{"compound": "WMoSSe3", "space_group": "P3m1", "system": "+1% uniaxial strain along [11-20]", "method": "DFT (LDA)", "remark": "doubtful", "electron effective mass [m_0]": 0.55}
{"compound": "Al₄PAs₃", "space_group": "#160", "method": "DFT-PBEsol", "electron effective mass [m_0]": 0.31}
{"compound": "NbTaAgLiO₆", "space_group": "#146", "system": "same cell size and shape as NaLiTaNbO₆", "method": "DFT-PBE", "electron effective mass [m_0]": 1.28}
{"compound": "Zn₃CdMg₂Se₆", "space_group": "#156", "system": "(112̄0) in-plane biaxial strain of +1%, no out-of-plane cell relaxation", "method": "WC", "electron effective mass [m_0]": 0.11}
{"compound": "Zn₆S₃SeTe₂", "space_group": "#156", "system": "+1.6% biaxial strain parallel to (0001)", "method": "DFT-PBE", "electron effective mass [m_0]": 0.14}
{"compound": "AlGaN₂", "space_group": "#156", "system": "-1% biaxial strain parallel to (0001)", "method": "DFT-PBEsol", "electron effective mass [m_0]": 0.24}
{"compound": "MoWS₂Se₂", "space_group": "#6", "method": "DFT (LDA)", "remark": "doubtful", "electron effective mass [m_0]": 0.55}
{"compound": "Ge₂ZrTiO₆", "space_group": "#123", "method": "DFT-r2SCAN", "electron effective mass [m_0]": 0.28}
{"compound": "SiGeN₂O", "space_group": "#4", "method": "DFT (LDA)", "electron effective mass [m_0]": 0.43}
{"compound": "rock-salt RbH", "method": "mBJ", "electron effective mass [m_0]": 0.60}
{"compound": "Sr2OCl2", "space_group": "Cmmm", "method": "DFT-r2SCAN", "electron effective mass [m_0]": 0.62}
{"compound": "NbTaO₅", "space_group": "#26", "system": "-0.75% strain applied along the [010] axis", "method": "AM05", "remark": "doubtful", "electron effective mass [m_0]": 0.72}